## Co2 Ir3 Ti3 (space group No. 189), uniaxially strained by -3.6% along [0001]
CHGNet 0.3.0 (machine-learned potential) results
atomic volume: 13.9 Å³ per atom

## Cu2 Ti3 W1 (space group No. 123)
hybrid DFT (HSE06) results
calculated VBM–CBM gap: 0.00 eV

## Ga4AlSb5 (space group Imm2)
r2SCAN-L results
E_f: -0.23 eV atom⁻¹

## Mo1 O8 V2 (space group No. 35), (001)-plane biaxial strain: +1%
hybrid DFT (HSE06) results
calculated minimum direct energy gap: 2.551 eV